Computed values

According to r²SCAN, ordered SrSn$_{0.5}$Ge$_{0.5}$O$_3$ [C2/m] has a calculated minimum direct energy gap of 1.970 eV.

At the BEEF-vdW level, ordered AuBTe$_{0.25}$S$_{0.25}$Se$_{1.5}$ [P1] shows a calculated minimum direct energy gap of 0.967 eV.

According to GW (G0W0 from PBE), C40 chromium disilicide has a calculated minimum direct energy gap of 0.700 eV. Experiment gives it a smallest direct gap of 0.67 eV (optical absorption).

According to TASK, YbNaCs$_2$Cl$_6$ [Fm$\bar{3}$m] (+2.4% equibiaxial strain in (001), other strain components zero) (remark: 4f levels left out) has a calculated minimum direct energy gap of 7.306 eV.

At the GW (G0W0 from r2SCAN) level, TiN$_2$O$_6$F$_2$ [P$\bar{3}$m1] shows a calculated minimum direct energy gap of 3.108 eV.

According to DD-RSH-CAM, C13H11Br2N2Sb [Cm] has a calculated minimum direct energy gap of 4.479 eV.

At the PBEsol level, orthorhombic bismuth selenide (+0.75% uniaxial deformation along [010]) shows a calculated minimum direct energy gap of 0.885 eV. In the lab, unstrained Bi2Se3 (tetradymite, R-3m) shows a band gap of 0.27 eV (298 K).

According to mTASK, Cu$_2$SiTe$_3$ [Cc] has a calculated minimum direct energy gap of 0.964 eV.

According to HSE06, In3Ga3PAs5 [R3] (-0.5% uniaxial strain along [0001]) has a calculated minimum direct energy gap of 0.527 eV.

At the PBE0 level, hafnium germanate [P$\bar{4}$m2] shows a calculated minimum direct energy gap of 3.316 eV.

At the HSE06 level, SrMgYTaO6 [F-43m] (on the lattice of BaMgYTaO6) shows a calculated minimum direct energy gap of 4.605 eV and a directional harmonic mean hole mass ⟨1/m$_h$*⟩⁻¹ of 1.094 mₑ.

At the r²SCAN level, ordered LiMg$_{0.5}$Cd$_{0.5}$P [P$\bar{4}$m2] shows a calculated minimum direct energy gap of 1.935 eV.